Compound, Case, Method, Remark, Segregation energy from a substitutional site in bulk Mo (negative if bound) [eV]
rhodium at the Σ7 (321)[-111] symmetric tilt grain boundary in body-centered cubic molybdenum, "solute at the Mo site with the most free volume, 1 atom per 0.93 nm²", r2SCAN meta-GGA, this method missed its lab check, -0.46